First-principles data

Q: What does r²SCAN give for sodalite-type Al6Ca4O12S (I-43m)?
A: The rate of change of the top mode's frequency with pressure is 7.1 cm-1/GPa, the Grüneisen parameter of the highest-frequency mode is 0.76, the minimum of −∂ln ωi/∂ln V over modes with ωi ≥ 50 cm-1 is -8.4 and the modulus of volume elasticity is 96 GPa.

Q: What does r²SCAN give for Sn2Ir (Fm-3m) (T = 600 K)?
A: The 3rd-order/2nd-order force ratio in percent for thermal displacements with classical statistics is 28, the percent 4-phonon contribution to τ⁻¹ of heat-carrying phonons is 15 and the tunnelling contribution as a percentage of thermal conductivity is 4.

Q: What does r2SCAN+SOC give for electron transport in BiCa2SbO6 (R3)?
A: The S at carrier concentration 1e+18 cm⁻³ and T = 900 K is -726 μV K⁻¹, the S at carrier concentration 1e+19 cm⁻³ and T = 900 K is -528 μV K⁻¹, the S at carrier concentration 1e+20 cm⁻³ and T = 900 K is -331 μV K⁻¹ and the S at carrier concentration 1e+21 cm⁻³ and T = 900 K is -147 μV K⁻¹.

Q: What does r²SCAN give for Ga3Ti2Zr3 (P6_3/mcm)?
A: The u_rms of Zr along c at 298 K is 0.074 Å, the rms thermal displacement of Zr atoms normal to the c axis at 298 K is 0.070 Å, the u_rms of Ti along c at 298 K is 0.066 Å, the rms thermal displacement of Ti atoms normal to the c axis at 298 K is 0.078 Å, the u_rms of Ga along c at 298 K is 0.091 Å and the rms thermal displacement of Ga atoms normal to the c axis at 298 K is 0.072 Å.

Q: What does r²SCAN give for NbP2S8 (P-4n2) (T = 300 K)?
A: The cutoff frequency for 50% of the phonon heat transport is 38 1/cm and the cutoff frequency for 90% of the phonon heat transport is 86 1/cm.

Task: estimate the r2SCAN+SOC result for valence-band holes in YBaS2F (P4/mmm).
Answer: S at carrier concentration 1e+18 cm⁻³ and T = 900 K 665 μV K⁻¹, S at carrier concentration 1e+19 cm⁻³ and T = 900 K 468 μV K⁻¹, S at carrier concentration 1e+20 cm⁻³ and T = 900 K 280 μV K⁻¹ and S at carrier concentration 1e+21 cm⁻³ and T = 900 K 147 μV K⁻¹

Task: estimate the r2SCAN+SOC result for electron transport in Sn3SeS3 (P2_1/m) (remark: The undoped crystal's own electrons and holes change the coefficient by 10 μV/K or more up to 10¹⁹ per cm³ at 300 K, up to 10²⁰ at 600 K and up to 10²⁰ at 900 K, and the second set's often at heavier doping and lower temperature too. Those values, of which some even have their sign reversed, hang on the overlap, and on giving electrons and holes the same relaxation time. r2SCAN can close a real gap. HSE06 gives these bands a gap of 0.20 eV).
Answer: S at carrier concentration 1e+18 cm⁻³ and T = 900 K -12 μV K⁻¹, S at carrier concentration 1e+19 cm⁻³ and T = 900 K -19 μV K⁻¹, S at carrier concentration 1e+20 cm⁻³ and T = 900 K -88 μV K⁻¹ and S at carrier concentration 1e+21 cm⁻³ and T = 900 K -118 μV K⁻¹

Q: What does r2SCAN+rVV10 give for CrMn2Se6 (C2/m) (T = 600 K) (remark: metallic, and in good metals electrons carry most of the heat; the lattice part leaves out scattering by electrons, so may be too high)?
A: The lattice contribution to the thermal conductivity is 5.9 W m⁻¹ K⁻¹, the isotopically pure lattice thermal conductivity is 5.9 W m⁻¹ K⁻¹, the lattice contribution to the thermal conductivity with 100 nm grains is 4.3 W m⁻¹ K⁻¹, the phonon thermal diffusivity Dph is 3.0 mm²/s, the volumetric heat capacity at constant volume is 1.92 MJ/(m³ K) and the heat-capacity-weighted mean anharmonic linewidth relative to frequency (%) is 1.6.